First-principles data

Calculations on an O atom (bonded to 2 In and 1 Ga; 2.85 Å from the defect) at an O vacancy holding one H (charge +1; as H on metal; the missing O was bonded to 1 In, 1 Ga and 2 Zn; nearest metals Ga at 1.9 Å, Zn at 2.3 Å, In at 2.5 Å, Zn at 2.6 Å and Ga at 3.2 Å) in amorphous 3:2:1 indium-gallium-zinc oxide with LAK on r2SCAN geometries (remark: such values missed their lab check; a learned potential made the glass; includes a lasting rearrangement of the glass) yield a quadrupole coupling C_Q of ¹⁷O of 4.87 MHz.
Calculations on an O atom (neighbours Ga at 1.83 Å (which has 4 O), Zn at 1.92 Å (4 O), Ga at 1.97 Å (4 O), Zn at 2.37 Å (5 O); 2.63 Å from the defect) at interstitial H (charge -1; as H on metal; nearest metals Ga at 1.6 Å, Ga at 2.7 Å, Ga at 2.9 Å, Zn at 3.2 Å and Zn at 3.4 Å) in amorphous 1:2:1 indium-gallium-zinc oxide with r2SCAN (remark: such values missed their lab check; a learned potential made the glass; usually not the lowest form at this charge) yield a quadrupole coupling C_Q of ¹⁷O of 3.91 MHz and a field-gradient asymmetry η of 0.44.
Calculations on an O atom (neighbours Ga at 1.85 Å (which has 4 O), Ga at 1.88 Å (5 O), In at 2.00 Å (5 O); 2.44 Å from the defect) at interstitial H (charge -1; as H on metal; nearest metals Ga at 1.8 Å, In at 2.1 Å, In at 2.3 Å, In at 3.0 Å and Ga at 3.3 Å) in amorphous In-Ga oxide (In:Ga = 1:1) with LAK on r2SCAN geometries (remark: such values missed their lab check; a learned potential made the glass; usually not the lowest form at this charge) yield a quadrupole coupling C_Q of ¹⁷O of 4.42 MHz and a field-gradient asymmetry η of 0.26.
With r2SCAN, we obtain for an O atom (bonded to 2 Ga and 1 Zn; 3.75 Å from the defect) at interstitial H (charge +1; as a hydroxyl; nearest metals Ga at 2.4 Å, Ga at 2.6 Å, Zn at 2.6 Å, Ga at 2.6 Å and Zn at 3.2 Å) in amorphous oxide of Ga and Zn in the atomic ratio 2:1 (remark: such values missed their lab check; a learned potential made the glass) a quadrupole coupling C_Q of ¹⁷O of 4.54 MHz and a field-gradient asymmetry η of 0.03.
With r2SCAN, we obtain for an O atom (bonded to 1 Ga and 3 Zn; 3.66 Å from the defect) at interstitial H (charge +1; as a hydroxyl; nearest metals Ga at 2.4 Å, Zn at 2.4 Å, Ga at 2.7 Å, Ga at 2.7 Å and Zn at 2.9 Å) in amorphous oxide of Ga and Zn in the atomic ratio 1:1 (remark: such values missed their lab check; a learned potential made the glass; includes a lasting rearrangement of the glass) a quadrupole coupling C_Q of ¹⁷O of 2.53 MHz and a field-gradient asymmetry η of 0.46.
With r2SCAN, we obtain for an O atom (bonded to 2 Ga and 1 Zn; 3.30 Å from the defect) at interstitial H (charge +1; as a hydroxyl; nearest metals Zn at 2.4 Å, Ga at 2.5 Å, Zn at 2.6 Å, Ga at 2.6 Å and Zn at 2.8 Å) in amorphous oxide of Ga and Zn in the atomic ratio 1:5 (remark: such values missed their lab check; a learned potential made the glass) a quadrupole coupling C_Q of ¹⁷O of 5.53 MHz and a field-gradient asymmetry η of 0.81.
With r2SCAN, we obtain for an O atom (bonded to 3 Ga at 1.82 to 1.92 Å) in amorphous 1:4:1 indium-gallium-zinc oxide (non-defective cell, melt-quench realization 4) (remark: such values missed their lab check; a learned potential made the glass) a quadrupole coupling C_Q of ¹⁷O of 5.34 MHz and a field-gradient asymmetry η of 0.46.
With HSE06 on r2SCAN geometries, we obtain for an O atom (bonded to 1 In and 3 Zn; to 2 In and 2 Zn without the defect; 2.45 Å from the defect) at an O vacancy holding two H (charge +2; as one H on metal and a hydroxyl; the missing O was bonded to 1 In and 3 Zn; nearest metals Zn at 1.9 Å, Zn at 2.0 Å, In at 2.2 Å, Zn at 2.2 Å and Zn at 2.8 Å) in amorphous oxide of In and Zn in the atomic ratio 1:2 (remark: such values missed their lab check; a learned potential made the glass) a quadrupole coupling C_Q of ¹⁷O of -2.35 MHz.
Calculations on an O atom (bonded to 2 In and 1 Ga; 2.85 Å from the defect) at interstitial H (charge +1; as a hydroxyl; nearest metals Ga at 2.4 Å, Ga at 2.6 Å, Ga at 2.8 Å, In at 3.1 Å and Zn at 3.1 Å) in amorphous 2:1:1 indium-gallium-zinc oxide with LAK on r2SCAN geometries (remark: such values missed their lab check; a learned potential made the glass) yield a quadrupole coupling C_Q of ¹⁷O of 5.20 MHz.
With HSE06 on r2SCAN geometries, we obtain for an O atom (bonded to 1 In and 2 Ga; 3.40 Å from the defect) at interstitial H (charge -1; as a hydroxyl; nearest metals Ga at 2.3 Å, Ga at 2.5 Å, In at 2.5 Å, Ga at 2.9 Å and In at 3.0 Å) in amorphous oxide of In and Ga in the atomic ratio 1:2 (remark: such values missed their lab check; a learned potential made the glass; metals trap two of the electrons, and in HSE06 such forms are almost never as stable as charge +1; includes a lasting rearrangement of the glass) a quadrupole coupling C_Q of ¹⁷O of 5.94 MHz.
Calculations on an O atom (bonded to 3 Ga; 2.73 Å from the defect) at an O vacancy with one H 2.0 Å away (charge -1; as H on metal; the missing O was bonded to 3 Ga; the metals nearest to the vacant site are Ga at 1.2 Å, Ga at 1.5 Å, Ga at 2.9 Å, Ga at 3.3 Å and Ga at 3.5 Å) in amorphous Ga-Zn oxide (Ga:Zn = 5:1) with LAK on r2SCAN geometries (remark: such values missed their lab check; a learned potential made the glass; metals trap two of the electrons; includes a lasting rearrangement of the glass) yield a quadrupole coupling C_Q of ¹⁷O of 5.58 MHz.
Calculations on an O atom (bonded to 2 In and 1 Ga; 3.99 Å from the defect) at interstitial H (charge -1; as H on metal; nearest metals Ga at 1.5 Å, In at 2.3 Å, Ga at 2.3 Å, Ga at 3.5 Å and Ga at 3.5 Å) in amorphous In-Ga oxide (In:Ga = 1:5) with LAK on r2SCAN geometries (remark: such values missed their lab check; a learned potential made the glass; usually not the lowest form at this charge; includes a lasting rearrangement of the glass) yield a quadrupole coupling C_Q of ¹⁷O of 3.73 MHz.
With LAK on r2SCAN geometries, we obtain for an O atom (bonded to 3 In and 1 Zn; 3.92 Å from the defect) at interstitial H (charge -1; as H on metal; nearest metals In at 1.8 Å, In at 1.9 Å, Zn at 2.6 Å, In at 3.2 Å and Zn at 3.5 Å) in amorphous oxide of In and Zn in the atomic ratio 2:1 (remark: such values missed their lab check; a learned potential made the glass; usually not the lowest form at this charge) a quadrupole coupling C_Q of ¹⁷O of -2.40 MHz.
Calculations on an O atom (bonded to 2 In and 2 Zn; 3.19 Å from the defect) at an O vacancy (charge +2; the missing O was bonded to 2 In and 1 Zn; nearest metals Zn at 2.3 Å, In at 2.3 Å, In at 2.5 Å, Zn at 3.0 Å and Zn at 3.1 Å) in amorphous In-Zn oxide (In:Zn = 5:1) with HSE06 on r2SCAN geometries (remark: such values missed their lab check; a learned potential made the glass) yield a quadrupole coupling C_Q of ¹⁷O of 3.27 MHz.
Calculations on an O atom (bonded to 2 Ga and 1 Zn; 3.80 Å from the defect) at an O vacancy (charge 0; the missing O was bonded to 2 Ga and 1 Zn; nearest metals Ga at 0.9 Å, Ga at 2.0 Å, Zn at 2.2 Å, Zn at 2.9 Å and Ga at 3.2 Å) in amorphous 2:3:1 indium-gallium-zinc oxide with r2SCAN (remark: such values missed their lab check; a learned potential made the glass; includes a lasting rearrangement of the glass) yield a quadrupole coupling C_Q of ¹⁷O of 4.29 MHz and a field-gradient asymmetry η of 0.59.
Calculations on an O atom (bonded to 2 In, 1 Ga and 1 Zn; 2.72 Å from the defect) at two interstitial H from a split H2 (charge 0; as one H on metal and a hydroxyl; the metals nearest to either H are Zn at 1.7 Å, In at 2.1 Å, Zn at 2.5 Å, Zn at 2.5 Å and In at 2.7 Å) in amorphous InGaZnO4 (cooled at 270 K/ps) with HSE06 on r2SCAN geometries (remark: such values missed their lab check; a learned potential made the glass) yield a quadrupole coupling C_Q of ¹⁷O of -1.45 MHz.
Calculations on an O atom (bonded to 3 In and 1 Ga; 2.81 Å from the defect) at interstitial H (charge -1; as a hydroxyl; nearest metals Ga at 2.4 Å, In at 2.7 Å, In at 2.8 Å, Ga at 2.8 Å and In at 3.0 Å) in amorphous In-Ga oxide (In:Ga = 2:1) with LAK on r2SCAN geometries (remark: such values missed their lab check; a learned potential made the glass; it may ionize in a larger cell; metals trap two of the electrons, and in HSE06 such forms are almost never as stable as charge +1) yield a quadrupole coupling C_Q of ¹⁷O of 2.14 MHz.
Calculations on an O atom (bonded to 1 In and 3 Zn; 3.21 Å from the defect) at an O vacancy (charge 0; the missing O was bonded to 1 In and 3 Zn; nearest metals In at 1.4 Å, Zn at 1.9 Å, Zn at 2.0 Å, Zn at 2.2 Å and Zn at 3.2 Å) in amorphous In-Ga-Zn oxide (In:Ga:Zn = 2:1:3) with r2SCAN (remark: such values missed their lab check; a learned potential made the glass) yield a quadrupole coupling C_Q of ¹⁷O of 2.69 MHz and a field-gradient asymmetry η of 0.42.
Calculations on an O atom (bonded to 3 In and 1 Ga; 3.90 Å from the defect) at interstitial H (charge +1; as a hydroxyl; nearest metals Zn at 2.3 Å, In at 2.6 Å, In at 2.6 Å, In at 2.6 Å and In at 3.0 Å) in amorphous 3:1:1 indium-gallium-zinc oxide with LAK on r2SCAN geometries (remark: such values missed their lab check; a learned potential made the glass; the structure isn't a minimum in HSE06; includes a lasting rearrangement of the glass) yield a quadrupole coupling C_Q of ¹⁷O of 2.44 MHz.
Calculations on an O atom (bonded to 2 In and 2 Zn; 3.50 Å from the defect) at an O vacancy (charge 0; the missing O was bonded to 3 In and 1 Zn; nearest metals In at 1.8 Å, In at 2.0 Å, Zn at 2.5 Å, In at 2.7 Å and In at 3.5 Å) in amorphous oxide of In and Zn in the atomic ratio 1:3 with LAK on r2SCAN geometries (remark: such values missed their lab check; a learned potential made the glass; it may ionize in a larger cell) yield a quadrupole coupling C_Q of ¹⁷O of -1.52 MHz.
Calculations on an O atom (bonded to 3 In and 1 Zn; 3.49 Å from the defect) at interstitial H (charge -1; as a hydroxyl; nearest metals Zn at 2.2 Å, Zn at 2.4 Å, In at 2.5 Å, Zn at 2.7 Å and In at 2.7 Å) in amorphous In-Ga-Zn oxide (In:Ga:Zn = 5:1:6) with LAK on r2SCAN geometries (remark: such values missed their lab check; a learned potential made the glass; it may ionize in a larger cell; metals trap two of the electrons, and in HSE06 such forms are almost never as stable as charge +1) yield a quadrupole coupling C_Q of ¹⁷O of -3.17 MHz.
With LAK on r2SCAN geometries, we obtain for an O atom (bonded to 4 Zn; 3.81 Å from the defect) at interstitial H (charge -1; as a hydroxyl; nearest metals Zn at 2.3 Å, Zn at 2.3 Å, Zn at 2.6 Å, In at 2.6 Å and In at 2.6 Å) in amorphous oxide of In and Zn in the atomic ratio 1:5 (remark: such values missed their lab check; a learned potential made the glass; metals trap two of the electrons, and in HSE06 such forms are almost never as stable as charge +1; the sign means little, as η is near 1) a quadrupole coupling C_Q of ¹⁷O of -2.12 MHz.
Calculations on an O atom (bonded to 1 In and 3 Zn at 1.99 to 2.26 Å) in amorphous oxide of In and Zn in the atomic ratio 1:1 (non-defective cell, melt-quench realization 6) with HSE06 on r2SCAN geometries (remark: such values missed their lab check; a learned potential made the glass) yield a quadrupole coupling C_Q of ¹⁷O of 4.24 MHz.
Calculations on an O atom (bonded to 3 In; 2.85 Å from the defect) at an O vacancy holding two H (charge +2; as one H on metal and a hydroxyl; the missing O was bonded to 4 In; nearest metals In at 2.0 Å, In at 2.3 Å, In at 2.4 Å, In at 2.9 Å and In at 4.0 Å) in In₂O₃ (amorphous) with HSE06 on r2SCAN geometries (remark: such values missed their lab check; a learned potential made the glass; the sign means little, as η is near 1) yield a quadrupole coupling C_Q of ¹⁷O of 4.72 MHz.